Task: estimate the DFT-PBEsol result for FeS2 (iron disulphide) [Pnnm, orthorhombic] (on the lattice of FeSe2) (remark: doubtful).
Answer: theoretical band-gap energy 0.29 eV

Task: estimate the DFT (LDA) result for TiPTe3 [R-3] (remark: doubtful: it includes the strain energy of another functional's geometry).
Answer: heat of formation -0.25 eV/atom